DFT results

Compound  Space group  Case  Method  Remark  Result
Si vacancy near the interface of nitrided SiO2 on Si(110)  -  site with 4 bonded Si neighbours, 2.7 Å into Si from interface 1  r²SCAN  one site in one model; one charge is only metastable; a nearby site is lower; a lower state of another sort isn't counted; the defect moves or rebonds away from this site; includes a wider rearrangement of the stack; its rebonding leaves an atom further out short of a bond; the same calculation in HSE06 missed its lab check  thermodynamic transition level ε(0/-2) relative to the Si valence band maximum 0.90 eV
VN  P-6m2  gallium diffusing by the vacancy mechanism, occupying the N lattice site, associated with a missing N atom  RPBE on r²SCAN geometries  the same calculation in r2SCAN missed its lab check; a structure wasn't relaxed in its final electronic state; an upper bound  activation energy of diffusion at a fixed vacancy concentration 2.56 eV
reaction MoH2Cp2* + H* → MoH2(Cp)* + CpH* on Mo(321) precovered with 10.8 H per nm²  -  supercell area of 1.67 nm²  harmonic transition-state theory on optB88-vdW//rev-vdW-DF2  the same calculation in rev-vdW-DF2 missed its lab check on clean surfaces' barriers; an adsorbate's ring lies on the surface, and has nearly left its metal; a lower path, on which other bonds change too, may exist; only an estimate, as no saddle converged; may be too fast, as any rise to the separated fragments isn't counted  log10 k_fwd (s⁻¹ per site, unit coverages) at 200 °C -6.1; log10 k_fwd (s⁻¹ per site, unit coverages) at 300 °C -2.7; log10 k_fwd (s⁻¹ per site, unit coverages) at 400 °C -0.2
AlN(0001) at an F coverage of 3/4 relative to the outermost Al atoms  -  recoil ejection of N from the surface, momentum imparted along the outward normal to N lying 2.23 Å below the uppermost atom and held to the surface by 4 N-Al bonds, 1.00 nm² surface cell at 0 K  r²SCAN  not checked against measurements  unrelaxed removal energy of neutral N (all atoms fixed) 11.10 eV
amorphous Ga-Zn-O with Ga:Zn = 1:2  -  O atom (neighbours Zn at 1.89 Å (which has 4 O), Zn at 1.91 Å (4 O), Zn at 2.00 Å (3 O), Zn at 2.04 Å (4 O); 3.69 Å from the defect) at an O vacancy holding one H (charge -1; as H on metal; the missing O was bonded to 1 Ga and 3 Zn; nearest metals Ga at 1.8 Å, Zn at 2.1 Å, Zn at 2.2 Å, Zn at 2.8 Å and Zn at 3.2 Å)  HSE06 ΔSCF on r²SCAN geometries  not checked against measurements; a learned potential made the glass; metals trap two of the electrons, and in HSE06 such forms are almost never as stable as charge +1; without the cell's charged background, about 0.2 eV higher per unit of positive charge  O 1s XPS binding energy shift vs. the mean over O atoms in the defect-free film -0.14 eV
(101) surface of α-cristobalite SiO2 with 4.9 Q³ silanols/nm²  -  band of the Mo-N stretch of N bonded to two C and Mo (3 modes per cell) at the reacting site after the step O-H* + Mo(NMe2)4 → O-Mo(NMe2)3* + HNMe2, 1.6 nm² surface cell  PBEsol  not checked against measurements; the product may have lower forms; less sure, as it couples to atoms that were held  per-cell infrared absorption intensity for light polarized normal to the surface 14 km/mol
adsorbed H atom on the Si-terminated (011) surface of IrSi (cell axes b < a < c) carrying 5.1 preadsorbed Cl per nm²  -  supercell area of 1.57 nm²  RPBE//rev-vdW-DF2  the same calculation in rev-vdW-DF2 missed its lab check on clean surfaces  H2(g)-referenced formation energy -0.38 eV; change in adsorption energy relative to the clean surface (positive = weaker binding) -0.15 eV
interstitial O near the interface of amorphous HfO2 on amorphous In3GaZn2O8  -  5.4 Å into the amorphous In3GaZn2O8 from interface 2, bonded to 2 O at charge +2, bonded to 2 In + 1 Zn at charge -2  HISS  one site in one model; a metastable level in HSE06; its depth differs with its charge; the same calculation in HSE06 missed its lab check  thermodynamic transition level ε(+2/+1) relative to the valence band maximum of amorphous In3GaZn2O8 1.29 eV; thermodynamic transition level ε(+1/0) relative to the valence band maximum of amorphous In3GaZn2O8 1.00 eV
HfF4(-111) slab  -  reaction Hf* + 4 F* + 2 Hhfac(g) → Hf vacancy + HfF2(hfac)2(g) + 2 HF(g) at a top Hf atom (originally bonded to 6 F), 1.78 nm² supercell  r²SCAN+rVV10  this method missed its lab check on which materials etch  energy change of the overall reaction per etched atom 2.43 eV
diamond cubic Si  -  Zn_Si-O_i associate, net magnetization 1 μB (q = -1), 0 μB (q = -2)  DD-r²SCAN  the pair isn't bound at some charges; one vibration describes it poorly; such barriers missed their lab check, and real ones can be far lower  classical activation energy for electron capture at charge -1, from the CC diagram 0.04 eV; electron capture barrier from Marcus theory (initial charge state -1) 0.01 eV; E_b (Marcus), hole capture, q = -2 0.33 eV
α-Al2O3(0001), initially bare, with O replaced by 2 F at 7.3 per nm²  -  recoil ejection of AlF from the surface, kick along the outward surface normal applied to AlF as a unit, bridging ligands included, 2 Al-O, 3 Al-F and 1 F-Al surface bonds, Al 1.30 Å beneath the topmost atom, 1.37 nm² supercell, T = 0 K  r²SCAN  -  mean Al–O anchoring bond length, pre-kick 1.92 Å; mean Al–F anchoring bond length, pre-kick 1.82 Å; bond length d_F–Al to the substrate before the impulse 1.86 Å; pre-kick Al-F bond length in the group 1.75 Å; net charge of the group from Bader analysis before the impulse 1.68 e; atoms-in-molecules (AIM) charge on the kicked Al before the impulse 2.54 e
unsupported (001) nanosheet comprising 6 cationic layers of m-ZrO2 (P21/c)  -  2×1 cell, bare, 2 Nd and 1 V_O per 54 Å² cell with Nd substituted for Zr, dopants in the outermost cation layer  LDA on r²SCAN+rVV10 geometries  not checked against measurements; includes a lasting rearrangement of the host  Nd doping energy relative to hexagonal Nd2O3 as reactant and monoclinic ZrO2 as product -0.485 eV per Nd; ΔE_vac(doped) − ΔE_vac(undoped) with ΔE_vac taken as dopant-side face minus far face -1.80 eV
hexagonal La2O3  P-3m1  Si on La's site next to a vacancy of La, charge -1, spin 1/2, about C1 symmetry, nucleus: O with 1 O at 2.40 Å and 4 La at 2.40 to 2.51 Å, 2.4 Å from the atom with the most spin  PBEsol on HSE06 geometries  this charge is never the stable one  isotropic hyperfine interaction with the oxygen-17 nucleus -31.7 MHz; uniaxial hyperfine constant b of the oxygen-17 nucleus (A∥ = a + 2b) -46.5 MHz; ¹⁷O quadrupole coupling constant -5.04 MHz; spin-up minus spin-down electron count in the atom's Voronoi cell 0.307 electrons
amorphous In-Ga oxide (In:Ga = 2:1)  -  H atom (neighbours Ga at 1.55 Å (which has 3 O); nearest O at 2.70 and 2.78 Å) at an O vacancy holding one H (charge +1; as H on metal; the missing O was bonded to 2 In and 2 Ga; nearest metals Ga at 1.8 Å, Ga at 2.6 Å, In at 2.7 Å, Ga at 3.5 Å and Ga at 3.5 Å)  r²SCAN  such values missed their lab check, which had only other elements; a learned potential made the glass; includes a lasting rearrangement of the glass  ²H quadrupolar coupling constant (C_Q) 0.079 MHz; EFG asymmetry parameter η 0.05
the transition state in the aqueous oxidation of the Ge-H bond of Ge(SiH3)3-H (a cluster model of SiGe) by H2O2 with HF  -  3 further explicit waters, etchant at 1 mol/L, its parts already together, one-step oxidation; at this point: Ge-O forms, H-O forms, Ge-H breaks, O-O breaks and H transfer  ωB97M-V/SMD//B3LYP-D4  probably too high, as this functional overestimates saddles with a long O-O bond  Ge-H Wiberg bond order (bond to the leaving group) 0.65; intrinsic atomic orbital (IAO) charge on the Ge center -0.08 e; net atomic charge of the leaving H from IAO population analysis 0.04 e; WBI(Ge–O, forming) 0.12
a bilayer of ZrSSe (S-Zr-Se from the bottom) in AbC BaC stacking  -  sites lettered from the bottom, anions in capitals  LDA  not checked against measurements  total energy relative to the AbC AcB stacking -5.25 meV per unit cell; perpendicular distance between facing atomic planes of neighbouring layers 2.899 Å; Δφ (electrostatic potential in vacuum, above minus below) -186.9 mV; interlayer shear mode frequency in the rigid-layer approximation 14.8 cm⁻¹; interlayer breathing mode of rigid layers 38.1 cm⁻¹
C  Fd-3m  Ni_C, charge -2, spin 1, about C3v symmetry, nucleus: C with 4 C at 1.52 to 1.55 Å, 3.97 Å from the atom with the most spin, mean of 3 alike  HSE06  -  smallest-magnitude principal value of the ¹³C hyperfine tensor 4.58 MHz; principal ¹³C hyperfine coupling constant of intermediate magnitude 4.66 MHz; largest-magnitude principal value of the ¹³C hyperfine tensor 6.57 MHz; part of the ¹³C hyperfine constant a_iso due to core-electron spin polarization -0.46 MHz
the reactant complex of the gas-phase ligand exchange SnCl2 + Ga(CH3)3 → Sn(CH3)Cl + Ga(CH3)2Cl  -  singlet  PW6B95-D3(BJ)//ωB97X-D3(BJ)  not checked against measurements  298 K enthalpy referenced to the isolated reactants -14.8 kJ mol⁻¹
in-plane migration of the substitutional Si plus Al-site vacancy pair along the Σ3 (112)[1-10] symmetric tilt boundary of IrAl with the CsCl structure  -  -  PBEsol  not checked against measurements  [1-10] migration barrier 2.08 eV; [11-1] migration barrier 2.75 eV; minimum migration barrier over directions, relative to the bulk value -0.48 eV; migration barrier in the easiest direction minus the bulk's, plus the segregation energy -0.42 eV
(Mg, Hf)-codoped w-Al0.67Sc0.33N with Mg on 4.17% and Hf on 4.17% of cation sites  -  cell relaxed to zero stress, single Al28Sc16Hf2Mg2N48 SQS, lowest-energy polarization inversion path found with no imposed uniformity, 48 f.u.  HSE06 on r²SCAN+rVV10 geometries  -  computed energy gap (at the transition state) 2.6 eV
rhombohedral LiNbO3  R3c  Pd_i  r²SCAN with HSE06 band edges  a lower state may be missing; less sure for a partly filled d or f shell; a charge may not be stable; the host's gap is unsure; the guest may have taken a host atom's site  charge-state transition level (3+/2+) referenced to the VBM 2.57 eV; charge-state transition level (3+/2+) under the CBM 2.46 eV
interstitial O near the interface of HfO2 on GaN(0001)  -  5.4 Å into the GaN from interface 2, the N face, (000-1), of GaN against HfO2, bonded to 4 Ga at charge +2, bonded to 2 Ga + 1 N at charge 0  TASK  one site in one model; shallow levels aren't counted; includes a wider rearrangement of the stack; the defect moves or rebonds away from this site  equilibrium trap charge state with the Fermi level at E_v of GaN 2 e; thermodynamically stable charge state at E_F = E_CBM in GaN 0.00 e
Si2N2O  Cmc2_1  Bi_Si, charge 0, spin 1/2, about C1 symmetry, nucleus: N with 2 Si at 1.69 to 1.70 Å and 1 Bi at 2.12 Å, 3.46 Å from the atom with the most spin  HSE06  -  PAW-sphere p spin population of the atom 0.047 electrons
detachment of acac from SiH3 in SiH3OC(CH3)(CHC(CH3)(O))* on Ru(10-11), with both fragments remaining adsorbed  -  acac: acetylacetonate  harmonic transition-state theory on rev-vdW-DF2  this method missed its lab check on barriers; a lower, chelated state may have been missed; the path may rise further; it probably has a faster way to split; only an estimate, as no saddle converged  decadic logarithm of the forward rate coefficient in s⁻¹ at 200 °C 12.0; decadic logarithm of the forward rate coefficient in s⁻¹ at 300 °C 12.1; decadic logarithm of the forward rate coefficient in s⁻¹ at 400 °C 12.2